Computed values

polar dissociation of an isolated CHClBrI molecule to CHClBr⁺ and I⁻ by electron impact
functional: PBE0-D3(BJ)//ωB97X-D3(BJ)
remark: not checked against measurements
thermochemical threshold energy at 0 K: 7.09 eV

surface reaction NH2(ads) + O(ads) → NH(ads) + OH(ads) on W(110)
functional: optB88-vdW//rev-vdW-DF2
remark: the same calculation in rev-vdW-DF2 missed its lab check
activation barrier from the separately adsorbed reactants: 1.19 eV